Simulation summary

ThCr2Si2-type Pd₂SrSb₂ (space group No. 139) by Meep, on r²SCAN => ER of the wire-grid polarizer (WGP) at 365 nm 17.9 dB, wire-grid polarizer transmittance at 365 nm 63 %
GaCo₃Fe₂ (space group No. 164) by Meep, on r²SCAN => ER of the wire-grid polarizer (WGP) at 365 nm 31.3 dB, wire-grid polarizer transmittance at 365 nm 68 %
Mn₃O₆H (space group No. 8) by Meep, on r²SCAN with the gap of HSE06 => ER of the wire-grid polarizer (WGP) at 365 nm 8.2 dB, wire-grid polarizer transmittance at 365 nm 81 %
Fe₂Ti₄As₃ (space group No. 38) by Meep, on r²SCAN => ER of the wire-grid polarizer (WGP) at 365 nm 25.7 dB, wire-grid polarizer transmittance at 365 nm 65 %
Sn₂AgTe₃ (space group No. 71) by Meep, on r²SCAN => ER of the wire-grid polarizer (WGP) at 365 nm 29.3 dB, wire-grid polarizer transmittance at 365 nm 73 %
Fe5Ga3 (space group Cmmm) by Meep, on r²SCAN => ER of the wire-grid polarizer (WGP) at 365 nm 24.6 dB, wire-grid polarizer transmittance at 365 nm 65 %
La₅CS₄ (space group No. 87) by Meep, on r²SCAN => ER of the wire-grid polarizer (WGP) at 365 nm 8.1 dB, wire-grid polarizer transmittance at 365 nm 75 %
RhFeLa₂Si₂ (space group No. 115) by Meep, on r²SCAN => ER of the wire-grid polarizer (WGP) at 365 nm 23.7 dB, wire-grid polarizer transmittance at 365 nm 65 %